Calculated properties

When trigonal Ba$_2$CaCu$_2$Si$_2$ in P$\bar{3}$m1 is calculated with r2SCAN+rVV10, the average volume per atom is 27.7 Å³ per atom.
We ran PBEsol on tetragonal Ta$_2$IrC$_2$ in I4/mmm and found that its magnetic moment is 0.00 μB/atom.
When monoclinic V$_3$(PO$_4$)$_2$ in P2$_1$/c is calculated with HSE06, the electronic part of the relative permittivity (ε$_{el}$) is 3.10, the min. optical phonon freq. (Γ point) is 112 cm^-1 and the highest Γ-point phonon frequency including LO–TO splitting is 1175 cm^-1.
We ran DD-RSH-CAM with spin-orbit coupling on chalcopyrite CuInTe$_2$ and found that its calculated excess of the smallest direct bandgap over the fundamental bandgap at the DD-RSH-CAM level is 0.00 eV.
When the (001) surface of YZrAs in P4/nmm is calculated with r2SCAN, the surface energy γ is 1.07 J/m².
When rhombohedral LiMnSc$_3$HfTe$_8$ in R3m is calculated with r2SCAN, the ΔH$_f$ is -1.19 eV atom⁻¹.
When triclinic Fe$_4$SnSe$_9$ in P$\bar{1}$ is calculated with r2SCAN+rVV10, the density is 7.01 g/cc, the decomposition energy (negative if stable) is 42 meV/atom and the E$_{coh}$ per atom is 3.72 eV atom⁻¹.
When monoclinic Lu$_6$Y$_6$Ni$_2$CuGa$_3$Ge$_6$ in P2$_1$/m is calculated with r2SCAN, the shear modulus is 50 GPa and the E is 124 GPa.
We ran r2SCAN+rVV10 on rhombohedral Ba$_2$SrLa$_5$Ga$_{12}$ in R$\bar{3}$m and found that its average volume per atom is 28.0 Å³ per atom.
We ran HSE06 on monoclinic Dy$_{10}$TiSi$_9$O$_{34}$ in Cm (remark: 4f levels left out) and found that its calculated band-gap energy is 5.02 eV.
When Y12Co35AlB24 in Cmmm is calculated with r2SCAN, the bulk modulus B is 204 GPa.
We ran r2SCAN+rVV10 on rhombohedral V$_{14}$Mo$_{14}$O$_{76}$Te in R3 and found that its density is 3.85 g/cc, its decomposition energy (negative if stable) is 124 meV/atom and its E$_{coh}$ per atom is 5.70 eV atom⁻¹.
We ran r2SCAN on interstitial hydrogen in orthorhombic Y$_2$NiZn in Amm2 and found that its binding energy for single-H insertion is 0.75 eV, its effective volume of one added hydrogen atom is 3.1 Å3 and its change in total cell magnetisation on addition of one hydrogen atom is 0.00 μ_B.
We ran HSE06 on tetragonal CuAl$_2$SbTe$_2$ in I$\bar{4}$m2 and found that its calculated minimum vertical gap between the valence and conduction bands is 1.48 eV and its calculated E$_g$ (with SOC) is 1.27 eV.
When Ni10O9 in R-3m is calculated with r2SCAN, the density is 6.94 g/cc, the decomposition energy (negative if stable) is 49 meV/atom and the E$_{coh}$ per atom is 4.85 eV atom⁻¹.
We ran r2SCAN on the trigonal Mg$_2$BeZn$_3$P$_4$(02$\bar{2}$1) surface in P$\bar{3}$m1 and found that its surface energy γ is 0.54 J/m².